Calculated properties

TiCuB (titanium copper boride) (P3̄m1) was studied in MACE-MPA-0 (machine-learned potential) (remark: without LO-TO splitting), where its maximum zone-center phonon frequency (no LO-TO splitting) equals 771 cm^-1.
Within SevenNet-l3i5 (machine-learned potential), Pt₅Cu₇ intermetallic (Cmmm) (remark: without LO-TO splitting) is found to have a maximum zone-center phonon frequency (no LO-TO splitting) of 203 cm^-1.
PbZnSSe (P2/m) was studied in PET-OMAD-S (machine-learned potential) (remark: without LO-TO splitting), where its maximum zone-center phonon frequency (no LO-TO splitting) equals 260 cm^-1.
Na₃RbK₂Bi₂ intermetallic (P3m1) was studied in PET-MAD-S 1.6 (machine-learned potential) (remark: without LO-TO splitting), where its maximum zone-center phonon frequency (no LO-TO splitting) equals 174 cm^-1.
Within SevenNet-0 (machine-learned potential), KLi₂AcBi₂ intermetallic (P3̄m1) (remark: without LO-TO splitting) is found to have a maximum zone-center phonon frequency (no LO-TO splitting) of 313 cm^-1.
Within SevenNet-0 (machine-learned potential), HfMn2Sb2 (I4/mmm) (remark: without LO-TO splitting) is found to have a maximum zone-center phonon frequency (no LO-TO splitting) of 224 cm^-1.
Within MACE-MPA-0 (machine-learned potential), Sc3PtAu2 (P4/mmm) (remark: without LO-TO splitting) is found to have a maximum zone-center phonon frequency (no LO-TO splitting) of 203 cm^-1.
CaSbAsO₆ (P312) was studied in MACE-MPA-0 (machine-learned potential) (remark: without LO-TO splitting), where its maximum zone-center phonon frequency (no LO-TO splitting) equals 668 cm^-1.
Within LDA, beta-BeO (remark: without LO-TO splitting) is found to have a maximum zone-center phonon frequency (no LO-TO splitting) of 997 cm^-1. Experiment gives BeO (bromellite, P63mc) a highest zone-centre phonon of 1097 cm⁻¹ (Raman).
Within PET-MAD-S 1.6 (machine-learned potential), ZrAgIn intermetallic (P6̄2m) (remark: without LO-TO splitting) is found to have a maximum zone-center phonon frequency (no LO-TO splitting) of 174 cm^-1.
Zr₂CrMnFe₂ intermetallic (Cmcm) was studied in GGA-PBEsol (remark: without LO-TO splitting), where its maximum zone-center phonon frequency (no LO-TO splitting) equals 321 cm^-1.
Within SevenNet-l3i5 (machine-learned potential), WTi₃S₄Se₄ (R3m) (remark: without LO-TO splitting) is found to have a maximum zone-center phonon frequency (no LO-TO splitting) of 359 cm^-1.
Within r²SCAN, Zr8W (I4/mmm) (remark: without LO-TO splitting) is found to have a maximum zone-center phonon frequency (no LO-TO splitting) of 184 cm^-1.
VNb₃Mo₃Al intermetallic (R3) was studied in MACE-MPA-0 (machine-learned potential) (remark: without LO-TO splitting), where its maximum zone-center phonon frequency (no LO-TO splitting) equals 301 cm^-1.
Within PET-OMat-S (machine-learned potential), BaCrSe₃ (barium chromium selenide) (Pm3̄m) (remark: not the ground state; without LO-TO splitting) is found to have a maximum zone-center phonon frequency (no LO-TO splitting) of 162 cm^-1.
Pd2AgSn (Pmmm) was studied in PET-MAD-S 1.6 (machine-learned potential) (remark: without LO-TO splitting), where its maximum zone-center phonon frequency (no LO-TO splitting) equals 181 cm^-1.
Within PET-OMat-S (machine-learned potential), GdCuSTe (R3̄m) (remark: without LO-TO splitting) is found to have a maximum zone-center phonon frequency (no LO-TO splitting) of 272 cm^-1.
Pb₄SbAsBr₂ (I4̄m2) was studied in GGA-PBEsol (remark: without LO-TO splitting), where its maximum zone-center phonon frequency (no LO-TO splitting) equals 172 cm^-1.
Within GGA-PBEsol, TaNbAs2 (Imm2) (+2.4% biaxial strain in the (001) plane, other dimensions held) (remark: without LO-TO splitting) is found to have a maximum zone-center phonon frequency (no LO-TO splitting) of 250 cm^-1.
Zn₂LaAuTe₄ (zinc lanthanum gold telluride) (P2/m) was studied in PET-OMat-S (machine-learned potential) (remark: without LO-TO splitting), where its maximum zone-center phonon frequency (no LO-TO splitting) equals 208 cm^-1.
HfNi₄S₄ (hafnium nickel sulfide) (I4̄2m) was studied in GGA-PBEsol (remark: without LO-TO splitting), where its maximum zone-center phonon frequency (no LO-TO splitting) equals 455 cm^-1.
Within r2SCAN+D3(BJ), C2N2O3 (Pnma) (remark: without LO-TO splitting) is found to have a maximum zone-center phonon frequency (no LO-TO splitting) of 2267 cm^-1.
Within MACE-MPA-0 (machine-learned potential), Sc₆O₆SeS₂ (P3̄1m) (remark: without LO-TO splitting) is found to have a maximum zone-center phonon frequency (no LO-TO splitting) of 471 cm^-1.
Within GGA-PBEsol, KBe₄As₃ (potassium beryllium arsenide) (P4/mmm) (remark: without LO-TO splitting) is found to have a maximum zone-center phonon frequency (no LO-TO splitting) of 557 cm^-1.